monoclinic Co1 Nb1 O4 (space group No. 12), O self-interstitial (O_i) by r2SCAN with HSE06 band edges (remark: further charges may be stable) -> transition level above valence band (0/-2) 2.30 eV, transition level below conduction band (0/-2) 1.07 eV
trigonal I7 Nb3 Te1 (space group No. 156), I-site F (F_I), 3d site at (0.83, 0.17, 0.74) by HSE06 -> transition level above valence band (+1/0) 0.20 eV, transition level below conduction band (+1/0) 0.96 eV
Ag2BeGeSe4 (space group I-4), V on Ge's site by r2SCAN with HSE06 band edges -> transition level above valence band (+1/0) 0.41 eV, transition level below conduction band (+1/0) 1.29 eV, transition level above valence band (0/-1) 0.94 eV, transition level below conduction band (0/-1) 0.75 eV
triclinic Cs3 Li1 O16 Ti7 (space group No. 1), vacant Li site (Va_Li) by DD-RSH-CAM (remark: further charges may be stable) -> transition level above valence band (+3/0) 1.69 eV, transition level below conduction band (+3/0) 4.58 eV, transition level above valence band (0/-1) 2.31 eV, transition level below conduction band (0/-1) 3.96 eV